Relaxed structures from a DFT study of an As dangling bond (backed by one Al, one Ga and one In) near the interface of Al2O3 on As-terminated In0.5Ga0.5As(001)

They can include metastable forms and reference structures, such as a clean host or a free molecule. Learned potentials proposed many of the starting structures, and made any amorphous part.

A reaction's end (Al58As56Ga24H5In24O81S, net moment 1 μB), relaxed in r2SCAN:
249
Lattice="11.849 0 0 0 11.7451 0 -0.5169 -0.4714 31.2563" pbc="T T T"
H 5.25 11.18 0.076
As 7.901 2.047 0.238
As 3.748 4.099 0.23
As 1.072 0.807 0.269
As 8.132 7.646 0.281
As 10.642 4.788 0.393
As 0.702 6.429 0.508
As 4.248 10.148 0.578
As 9.602 9.65 0.652
In 11.761 2.739 1.612
Ga 8.548 -0.008 1.698
In 5.761 3.026 1.692
In 5.942 8.549 1.82
In 11.713 8.575 1.847
Ga 2.708 11.681 1.806
Ga 9.048 5.905 1.884
Ga 2.543 5.47 1.984
As 10.087 1.343 3.144
As 4.217 1.392 3.164
As 7.441 4.415 3.157
As 4.115 7.107 3.169
As 1.475 10.084 3.251
As 7.359 10.176 3.302
As 1.312 4.024 3.461
As 10.178 7.284 3.529
Ga 8.733 2.815 4.63
In 11.664 11.596 4.648
In 5.759 5.733 4.71
Ga 2.836 8.622 4.714
In 5.714 11.63 4.723
Ga 2.878 2.729 4.793
Ga 8.723 8.747 4.836
In 11.693 5.663 4.88
As 7.366 1.356 6.137
As 1.457 1.25 6.179
As 4.211 4.241 6.214
As 10.025 4.215 6.241
As 1.482 7.186 6.217
As 7.326 7.224 6.203
As 4.157 10.123 6.188
As 10.124 10.186 6.238
Ga 8.728 -0.091 7.639
In 11.711 2.756 7.634
In 5.797 2.775 7.688
Ga 2.829 5.712 7.659
Ga 8.683 5.742 7.667
In 5.759 8.69 7.693
In 11.707 8.659 7.681
Ga 2.796 11.562 7.681
As 4.175 1.3 9.135
As 10.096 1.329 9.117
As 1.439 4.259 9.098
As 4.164 7.18 9.121
As 10.065 7.202 9.127
As 7.377 10.182 9.115
As 7.345 4.286 9.159
As 1.446 10.118 9.164
In -0.168 -0.138 10.596
In 5.791 -0.135 10.634
Ga 2.807 2.801 10.563
Ga 8.749 2.814 10.562
In 5.72 5.732 10.632
In 11.65 5.694 10.572
Ga 2.801 8.612 10.596
Ga 8.722 8.71 10.595
As 1.411 1.384 12.023
As 1.384 7.159 12.036
As 7.328 7.231 12.041
As 4.212 10.051 12.026
As 7.393 1.403 12.055
As 4.138 4.236 12.098
As 10.099 4.207 12.082
As 10.099 10.163 12.083
Ga 2.814 -0.159 13.327
Ga 8.678 5.715 13.43
Ga 8.785 -0.018 13.513
Ga 2.687 5.667 13.516
In -0.166 8.649 13.535
In -0.145 2.787 13.631
In 5.817 2.84 13.583
In 5.775 8.639 13.634
As 4.155 1.248 14.807
As 1.446 10.249 14.839
As 9.986 7.144 14.897
As 7.436 10.275 14.916
As 4.02 7.113 14.961
As 7.334 4.425 15.074
As 10.145 1.342 15.172
As 1.404 4.248 15.17
Ga 8.803 8.785 16.339
Ga 2.862 8.858 16.296
In 5.639 -0.201 16.381
Ga 2.794 2.517 16.424
Ga 8.713 2.937 16.476
In 11.54 5.788 16.502
In -0.075 -0.235 16.636
In 5.532 5.717 16.599
As 0.771 7.973 17.524
As 6.594 7.977 17.514
H 8.429 0.332 17.736
As 2.138 0.58 17.797
As 7.325 1.373 17.762
As 4.569 3.507 17.776
As 4.682 9.608 17.88
As 10.661 9.463 17.955
As 9.977 4.521 18.24
H 1.098 7.682 18.976
Al 2.996 3.976 19.428
O 9.602 -0.235 19.727
O 1.393 4.685 19.731
Al -0.177 3.76 19.844
O 6.87 5.908 19.818
O -0.008 1.975 19.946
Al 6.912 7.859 19.904
Al 8.625 5.723 19.962
Al 1.572 1.079 20.077
Al 7.463 1.76 20.183
O 6.938 9.63 20.179
O 4.516 0.387 20.297
O 8.765 7.497 20.394
Al 10.4 1.06 20.481
O 9.133 2.344 20.507
O 3.807 5.187 20.547
Al 8.325 10.684 20.508
Al 5.615 10.842 20.588
Al 4.499 2.004 20.726
O 2.729 2.528 20.65
O 6.105 2.824 20.688
O 7.12 0.183 20.935
Al 5.465 5.765 20.867
Al 2.113 5.866 21.02
O 5.441 7.533 21.071
O 1.144 -0.09 21.28
O 2.617 7.544 21.38
O 11.135 3.88 21.569
O 8.738 4.973 21.591
O 0.368 6.417 21.574
Al 9.848 8.263 21.641
O -0.309 8.927 21.821
O 9.124 9.885 21.869
Al 9.33 3.337 21.998
Al 4.125 8.343 21.982
O 4.723 10.057 21.983
O 10.501 0.743 22.26
Al 6.176 3.348 22.442
O 6.235 5.149 22.393
Al 1.068 7.881 22.363
Al 0.652 10.429 22.36
O 4.412 2.684 22.47
O 1.967 4.786 22.478
O 7.792 2.567 22.627
Al 0.166 5.013 22.599
Al 2.701 3.215 22.701
Al 7.928 5.921 22.904
O 9.31 7.176 22.974
O 1.935 9.42 23.012
Al 9.74 10.867 23.204
Al 11.407 1.851 23.318
O 1.231 2.436 23.28
Al 4.79 10.999 23.543
O 5.884 0.766 23.718
O 10.093 3.004 23.656
O 4.089 7.731 23.685
O 11.415 10.744 23.814
O 8.477 0.048 23.995
Al 7.463 1.498 24
O 3.528 0.525 24.081
O 1.198 7.336 24.066
O 7.101 7.096 24.173
O 6.114 3.158 24.29
O 11.414 5.188 24.283
O 6.141 10.04 24.332
Al 4.626 1.957 24.405
O 8.307 4.872 24.373
Al 2.571 8.581 24.542
O 9.065 9.462 24.508
O 3.218 3.314 24.577
Al 8.818 7.739 24.6
Al 5.404 7.196 24.722
O 3.763 9.977 24.823
Al 9.948 4.291 24.882
Al 7.721 10.469 24.937
O -0.041 1.411 24.997
Al 6.676 4.624 25.091
Al 1.516 2.411 25.177
O 5.123 5.495 25.224
Al 0.787 6.092 25.274
Al -0.133 -0.273 25.394
Al 3.017 -0.285 25.64
O 7.882 1.661 25.805
Al 3.595 4.643 25.754
O 2.451 5.913 25.844
Al 5.33 9.866 25.946
O 9.559 6.997 25.955
O 1.35 10.763 25.956
O 2.458 1.319 26.234
O 4.932 1.984 26.236
O 0.957 3.706 26.2
O 5.374 8.111 26.242
O 2.22 8.464 26.313
O 9.853 3.455 26.433
O 10.314 0.038 26.479
Al 9.514 1.665 26.592
O 7.119 10.262 26.572
O 6.816 4.085 26.734
Al 6.542 2.323 26.767
O 4.428 11.126 26.834
O 0.3 6.711 26.874
Al 10.597 7.544 27.233
O 11.15 9.245 27.282
O 3.47 3.871 27.394
Al 2.148 6.981 27.399
Al 1.14 9.573 27.363
Al 3.486 2.054 27.494
Al 1.123 3.674 27.938
Al 5.233 7.605 27.949
O 3.853 6.527 27.995
Al 10.605 10.82 27.99
Al 7.676 10.021 28.247
Al 9.703 3.707 28.29
Al 6.752 4.818 28.334
O 9.363 1.935 28.361
O 6.869 2.044 28.444
O 6.585 6.557 28.395
O 8.369 8.46 28.395
O 0.435 11.129 28.408
O 1.826 2.119 28.552
Al 4.75 11.258 28.592
O 11.369 4.113 28.66
O 8.464 4.904 28.745
O 1.71 5.318 28.671
O 1.798 8.426 28.688
O 4.718 9.118 28.723
O 9.03 11.119 28.72
O 10.349 6.753 28.827
O 4.426 1.337 28.861
Al 3.648 4.971 28.879
O 6.526 11.181 28.98
Al 8.43 6.84 29.079
O 2.954 11.017 29.082
Al 7.974 0.82 29.208
O 5.364 4.095 29.153
Al 1.56 0.474 29.313
Al -0.069 5.73 29.344
Al 3.108 9.276 29.517
Al 5.605 2.373 29.719
H 9.498 9.372 30.472
H 5.33 5.735 31.001
S 3.98 5.87 31.022

A reaction's end (Al58As56Ga24H5In24O81S, net moment 1 μB), relaxed in r2SCAN under constraints:
249
Lattice="11.849 0 0 0 11.7451 0 -0.5169 -0.4714 31.2563" pbc="T T T"
As 3.529 3.517 0.091
As 8.217 7.754 0.236
As 7.913 2.023 0.267
As 10.507 4.679 0.346
As 1.902 1.592 0.354
As 0.58 6.313 0.419
As 3.611 9.572 0.659
As 9.712 9.688 0.652
In 5.936 8.748 1.435
Ga 2.493 5.201 1.608
Ga 8.515 -0.02 1.727
In 11.692 2.789 1.722
In 5.622 2.909 1.723
Ga 8.996 5.899 1.847
Ga 2.934 11.596 1.789
In 11.797 8.489 1.863
H 3.505 6.473 2.472
As 10.096 1.272 3.149
As 7.369 4.385 3.092
As 7.328 10.143 3.225
As 1.444 10.161 3.238
As 4.283 1.271 3.295
As 1.375 4.044 3.439
As 4.51 7.45 3.371
As 10.177 7.24 3.495
Ga 8.731 2.832 4.572
Ga 2.881 8.744 4.713
In 11.663 11.572 4.718
Ga 2.875 2.683 4.782
In 5.83 5.714 4.773
Ga 8.728 8.732 4.774
In 5.818 11.565 4.803
In 11.75 5.676 4.853
As 7.428 1.373 6.147
As 1.46 1.255 6.21
As 4.21 4.224 6.194
As 10.056 4.222 6.191
As 1.53 7.228 6.173
As 7.39 7.223 6.226
As 10.098 10.154 6.242
As 4.185 10.153 6.262
In 11.708 2.77 7.634
Ga 2.846 5.725 7.63
Ga 8.755 -0.091 7.658
In 5.816 2.783 7.675
Ga 8.742 5.744 7.669
In -0.115 8.653 7.665
In 5.785 8.664 7.709
Ga 2.82 11.592 7.722
As 10.122 1.328 9.129
As 1.454 4.276 9.082
As 7.377 4.289 9.144
As 4.18 7.163 9.124
As 10.111 7.201 9.136
As 7.391 10.183 9.122
As 4.205 1.324 9.153
As 1.461 10.119 9.165
In -0.141 -0.138 10.606
In 5.81 -0.133 10.644
Ga 2.825 2.823 10.561
Ga 8.766 2.816 10.561
In -0.167 5.696 10.588
In 5.749 5.724 10.63
Ga 2.819 8.61 10.592
Ga 8.747 8.711 10.591
As 1.436 1.395 12.021
As 1.411 7.164 12.045
As 7.352 7.233 12.037
As 4.229 10.05 12.025
As 7.413 1.408 12.059
As 4.161 4.242 12.102
As 10.119 4.207 12.081
As 10.12 10.164 12.085
Ga 2.835 -0.154 13.326
Ga 8.701 5.717 13.43
Ga 8.805 -0.016 13.515
Ga 2.712 5.673 13.522
In -0.146 8.652 13.541
In -0.126 2.79 13.633
In 5.835 2.841 13.589
In 5.797 8.642 13.631
As 4.175 1.248 14.809
As 1.465 10.257 14.838
As 10.007 7.145 14.899
As 7.456 10.278 14.917
As 4.043 7.121 14.962
As 7.354 4.43 15.073
As 10.164 1.345 15.173
As 1.423 4.252 15.169
Ga 8.823 8.788 16.341
Ga 2.882 8.866 16.296
In 5.662 -0.196 16.385
Ga 2.813 2.521 16.424
Ga 8.731 2.941 16.48
In 11.56 5.789 16.507
In -0.056 -0.231 16.639
In 5.551 5.721 16.6
As 0.792 7.976 17.522
As 6.614 7.981 17.513
H 8.449 0.339 17.742
As 2.155 0.583 17.798
As 7.344 1.378 17.767
As 4.589 3.513 17.769
As 4.703 9.612 17.88
As 10.681 9.466 17.955
As 9.996 4.519 18.243
H 1.123 7.691 18.973
Al 3.014 3.97 19.426
O 9.616 -0.238 19.731
O 1.409 4.679 19.726
Al -0.159 3.754 19.847
O 6.889 5.905 19.814
Al 6.931 7.857 19.903
O 0.009 1.968 19.95
Al 8.643 5.723 19.968
Al 1.592 1.076 20.082
Al 7.474 1.762 20.192
O 6.953 9.628 20.18
O 4.527 0.382 20.3
O 8.783 7.499 20.387
Al 10.416 1.055 20.486
O 9.149 2.34 20.511
O 3.822 5.186 20.543
Al 8.338 10.686 20.513
O 2.75 2.525 20.64
Al 5.626 10.835 20.585
Al 4.51 1.996 20.741
O 6.112 2.822 20.692
O 7.128 0.182 20.934
Al 5.481 5.761 20.86
Al 2.127 5.866 21.011
O 5.457 7.529 21.063
O 1.164 -0.096 21.285
O 2.63 7.544 21.377
O 11.149 3.877 21.571
O 8.75 4.973 21.598
O 0.376 6.417 21.555
Al 9.857 8.266 21.64
O -0.3 8.928 21.823
O 9.137 9.89 21.875
Al 9.342 3.336 22.001
Al 4.144 8.333 21.98
O 4.731 10.05 21.977
O 10.524 0.737 22.264
Al 6.189 3.352 22.446
O 6.246 5.15 22.389
Al 1.075 7.875 22.358
Al 0.662 10.427 22.366
O 4.424 2.685 22.477
O 1.978 4.795 22.474
O 7.801 2.565 22.625
Al 0.175 5.021 22.594
Al 2.723 3.237 22.722
Al 7.932 5.918 22.914
O 9.314 7.178 22.967
O 1.938 9.409 23.017
Al 9.754 10.87 23.215
Al 11.425 1.857 23.316
O 1.249 2.449 23.277
Al 4.796 10.993 23.536
O 5.897 0.76 23.726
O 10.1 2.997 23.657
O 4.109 7.719 23.683
O 11.432 10.741 23.831
O 8.49 0.061 23.997
Al 7.469 1.51 24.012
O 3.54 0.52 24.071
O 1.21 7.306 24.052
O 7.111 7.106 24.167
O 6.135 3.153 24.294
O 11.414 5.184 24.274
O 6.144 10.027 24.32
Al 4.638 1.954 24.409
O 8.31 4.87 24.387
Al 2.586 8.555 24.527
O 9.07 9.475 24.506
O 3.241 3.33 24.584
Al 8.82 7.753 24.587
Al 5.42 7.191 24.735
O 3.761 9.97 24.811
Al 9.955 4.287 24.884
Al 7.718 10.48 24.924
O -0.016 1.415 24.992
Al 6.691 4.605 25.124
Al 1.532 2.425 25.167
O 5.149 5.491 25.238
Al 0.803 6.061 25.274
Al -0.119 -0.263 25.407
Al 3.028 -0.288 25.635
O 7.882 1.658 25.824
Al 3.622 4.648 25.789
O 2.471 5.915 25.835
O 9.571 7.006 25.929
Al 5.334 9.857 25.935
O 1.353 10.798 26.033
O 2.484 1.332 26.202
O 4.945 1.989 26.236
O 0.974 3.741 26.17
O 5.384 8.109 26.257
O 2.215 8.459 26.283
O 9.857 3.452 26.437
O 10.338 0.057 26.497
Al 9.512 1.67 26.61
O 7.117 10.285 26.558
Al 6.546 2.31 26.801
O 6.809 4.073 26.772
O 4.436 11.119 26.816
O 0.303 6.699 26.87
Al 10.603 7.564 27.2
O 11.169 9.263 27.267
O 3.485 3.877 27.431
Al 2.174 6.976 27.386
Al 1.159 9.544 27.361
Al 3.497 2.059 27.477
Al 1.143 3.694 27.912
O 3.867 6.509 27.968
Al 5.232 7.603 27.98
Al 10.601 10.822 27.998
Al 7.673 10.029 28.229
Al 9.705 3.71 28.307
O 8.382 8.475 28.343
O 9.351 1.942 28.375
Al 6.745 4.809 28.38
O 6.6 6.555 28.402
O 6.85 2.027 28.481
O 1.802 2.107 28.475
O -0.47 4.125 28.628
O 0.38 11.131 28.554
Al 4.743 11.204 28.577
O 1.715 5.334 28.655
O 1.804 8.404 28.652
O 4.713 9.135 28.728
O 9.025 11.122 28.72
O 4.411 1.294 28.829
O 8.469 4.912 28.75
O 10.342 6.772 28.783
Al 3.662 4.999 28.964
Al 8.435 6.858 29.038
O 6.522 11.168 28.985
O 2.942 10.988 29.054
Al 7.963 0.81 29.226
O 5.382 4.068 29.228
Al -0.055 5.766 29.249
Al 1.602 0.475 29.256
Al 3.094 9.256 29.555
Al 5.548 2.327 29.734
H 9.593 9.436 30.469
S 4.184 5.962 30.978
H 3.063 6.675 31.229

A reaction's end (Al58As56Ga24H5In24O81S, net moment 1 μB), relaxed in r2SCAN:
249
Lattice="11.849 0 0 0 11.7451 0 -0.5169 -0.4714 31.2563" pbc="T T T"
As 3.554 3.605 0.12
As 7.899 2.011 0.266
As 8.193 7.726 0.259
As 1.953 1.682 0.373
As 10.636 4.782 0.411
As 0.709 6.397 0.477
As 3.607 9.658 0.689
As 9.669 9.674 0.659
In 5.868 8.681 1.46
In 5.667 2.969 1.75
Ga 2.635 5.297 1.745
Ga 8.476 11.702 1.74
In 11.735 2.82 1.761
Ga 2.969 11.685 1.814
Ga 9.044 5.924 1.9
In 11.798 8.56 1.888
H 5.388 5.688 1.991
As 4.502 6.692 2.768
As 10.109 1.257 3.133
As 7.466 4.357 3.16
As 7.27 10.105 3.243
As 1.454 10.228 3.238
As 4.314 1.336 3.332
As 1.411 4.094 3.468
As 10.207 7.286 3.532
Ga 8.784 2.8 4.594
Ga 2.856 8.721 4.688
In 11.66 11.58 4.737
Ga 2.886 2.714 4.824
In 5.824 5.663 4.794
Ga 8.715 8.749 4.788
In 5.808 11.575 4.832
In 11.755 5.698 4.897
As 1.448 1.276 6.226
As 7.437 1.373 6.166
As 10.06 4.226 6.213
As 1.52 7.244 6.221
As 7.339 7.248 6.215
As 4.203 4.233 6.261
As 4.155 10.153 6.258
As 10.085 10.168 6.259
Ga 8.746 -0.084 7.682
In 5.821 2.773 7.705
In 11.708 2.786 7.667
Ga 2.829 5.743 7.676
Ga 8.707 5.751 7.658
In 5.756 8.694 7.725
In 11.707 8.663 7.693
Ga 2.809 11.605 7.731
As 10.115 1.338 9.147
As 1.446 4.286 9.118
As 10.071 7.206 9.141
As 7.378 10.191 9.14
As 4.194 1.328 9.175
As 7.368 4.299 9.158
As 4.174 7.181 9.151
As 1.447 10.131 9.175
In -0.15 -0.129 10.623
Ga 2.82 2.831 10.586
Ga 8.761 2.827 10.576
In 5.74 5.733 10.647
In 11.655 5.709 10.595
Ga 2.804 8.626 10.608
Ga 8.723 8.715 10.609
In 5.798 -0.128 10.664
As 1.427 1.402 12.038
As 4.215 10.059 12.043
As 7.402 1.419 12.068
As 10.107 4.218 12.098
As 4.152 4.254 12.12
As 1.39 7.176 12.051
As 7.336 7.24 12.059
As 10.105 10.171 12.093
Ga 2.823 -0.147 13.342
Ga 8.688 5.724 13.446
Ga 8.793 -0.007 13.524
Ga 2.695 5.686 13.53
In -0.136 2.799 13.646
In 5.827 2.851 13.602
In 5.78 8.649 13.649
In -0.161 8.662 13.551
As 4.165 1.256 14.818
As 1.45 10.264 14.85
As 9.994 7.155 14.911
As 7.442 10.288 14.926
As 4.024 7.13 14.974
As 7.343 4.438 15.087
As 10.152 1.353 15.181
As 1.412 4.263 15.179
Ga 8.81 8.798 16.349
Ga 2.867 8.875 16.308
In 5.649 -0.187 16.396
Ga 2.805 2.532 16.429
Ga 8.72 2.949 16.489
In 11.549 5.799 16.514
In -0.07 -0.222 16.647
In 5.536 5.729 16.607
As 0.779 7.986 17.533
As 6.6 7.988 17.516
H 8.439 0.345 17.747
As 2.145 0.593 17.798
As 7.334 1.385 17.774
As 4.585 3.519 17.771
As 4.691 9.62 17.889
As 10.668 9.476 17.964
As 9.984 4.527 18.245
H 1.107 7.699 18.984
Al 3.008 3.974 19.425
O 9.608 -0.231 19.731
O 1.402 4.684 19.722
Al -0.168 3.763 19.844
O 6.88 5.911 19.814
O -0.002 1.978 19.948
Al 6.921 7.864 19.904
Al 8.633 5.729 19.97
Al 1.583 1.091 20.079
Al 7.467 1.768 20.198
O 6.946 9.636 20.178
O 4.521 0.391 20.3
O 8.772 7.504 20.391
Al 10.409 1.06 20.487
O 9.142 2.345 20.516
O 3.815 5.191 20.542
Al 8.331 10.692 20.515
O 2.743 2.532 20.638
Al 5.62 10.845 20.585
Al 4.501 2.003 20.746
O 6.104 2.828 20.696
O 7.123 0.188 20.939
Al 5.473 5.767 20.862
Al 2.12 5.872 21.005
O 5.449 7.536 21.062
O 1.15 -0.078 21.282
O 2.624 7.552 21.359
O 0.37 6.427 21.544
O 11.139 3.888 21.567
O 8.743 4.982 21.601
Al 9.848 8.273 21.64
O -0.309 8.944 21.801
O 9.126 9.895 21.877
Al 9.336 3.344 22.002
Al 4.133 8.346 21.97
O 4.729 10.058 21.977
O 10.517 0.734 22.264
Al 1.069 7.897 22.324
Al 6.179 3.359 22.45
O 6.239 5.156 22.39
Al 0.651 10.442 22.358
O 4.412 2.696 22.479
O 1.968 4.807 22.472
O 7.795 2.576 22.63
Al 0.166 5.032 22.587
Al 2.712 3.248 22.729
Al 7.927 5.926 22.916
O 9.312 7.186 22.973
O 1.944 9.43 22.986
Al 9.745 10.871 23.217
Al 11.419 1.856 23.313
O 1.237 2.458 23.275
Al 4.79 11.003 23.536
O 5.887 0.771 23.716
O 10.098 3.001 23.657
O 4.095 7.729 23.673
O 11.424 10.728 23.832
O 8.485 0.068 24.002
Al 7.46 1.515 24.012
O 1.18 7.355 24.023
O 3.531 0.524 24.075
O 7.103 7.114 24.161
O 6.125 3.158 24.298
O 11.393 5.205 24.263
O 6.138 10.044 24.326
Al 4.627 1.959 24.41
O 8.302 4.877 24.391
Al 2.576 8.574 24.506
O 9.064 9.482 24.507
O 3.227 3.327 24.586
Al 8.811 7.76 24.593
Al 5.41 7.201 24.724
O 3.754 9.976 24.809
Al 9.948 4.289 24.883
Al 7.715 10.487 24.931
O -0.019 1.392 24.976
Al 6.676 4.616 25.122
Al 1.519 2.411 25.168
O 5.13 5.499 25.215
Al 0.749 6.136 25.238
Al -0.13 -0.277 25.41
Al 3.021 -0.29 25.64
O 7.872 1.662 25.826
Al 3.597 4.669 25.769
O 2.4 5.89 25.786
Al 5.331 9.86 25.939
O 9.548 7.026 25.951
O 1.344 10.792 26.046
O 2.473 1.322 26.208
O 4.939 1.977 26.236
O 0.922 3.685 26.185
O 5.388 8.114 26.246
O 2.206 8.45 26.262
O 9.84 3.458 26.439
O 10.336 0.062 26.509
Al 9.502 1.67 26.612
O 7.12 10.276 26.565
Al 6.535 2.318 26.798
O 6.792 4.083 26.773
O 0.274 6.741 26.843
O 4.429 11.117 26.821
Al 10.574 7.58 27.234
O 11.166 9.277 27.3
O 3.478 3.869 27.397
Al 2.144 6.959 27.35
Al 1.161 9.525 27.357
Al 3.489 2.057 27.472
O 3.86 6.468 27.829
Al 1.104 3.676 27.91
Al 5.204 7.587 27.963
Al 10.606 10.843 28.022
Al 7.676 10.016 28.234
Al 9.688 3.713 28.298
O 9.335 1.945 28.376
Al 6.729 4.814 28.383
O 6.585 6.561 28.41
O 8.406 8.465 28.356
O 6.837 2.034 28.48
O 1.81 2.117 28.489
O 1.683 5.332 28.614
O 1.818 8.395 28.644
O 0.371 11.164 28.597
Al 4.735 11.203 28.583
O 11.357 4.111 28.661
O 4.702 9.12 28.718
O 9.018 11.122 28.728
O 4.4 1.299 28.838
O 8.452 4.903 28.773
O 10.348 6.756 28.814
Al 3.638 4.993 28.884
O 6.517 11.16 28.982
Al 8.428 6.85 29.067
O 2.941 10.986 29.067
Al 7.944 0.805 29.223
O 5.36 4.078 29.23
Al 1.614 0.489 29.277
Al -0.062 5.743 29.301
Al 3.099 9.247 29.57
Al 5.54 2.334 29.737
H 9.545 9.43 30.477
S 4.029 6.173 30.762
H 2.816 6.737 30.918
